pyridine adsorbed on Ru(0001), with a full layer of H in fcc hollows, molecular adsorption, coverage 0.99 nm⁻² / r2SCAN+rVV10 (remark: not checked against measurements) / adsorption energy, defined as E(adsorbate/surface) − E(surface) − E(free adsorbate) -0.54 eV
Ir(MeCp)(chd) adsorbed on Ir(211), chd: 1,3-cyclohexadiene / rev-vdW-DF2 (remark: this method missed its lab check; some starts fell apart, so it may be short-lived) / energy of adsorption (negative = exothermic) -4.90 eV / formation energy relative to Ir(s), CH₄(g) and H₂(g) 8.67 eV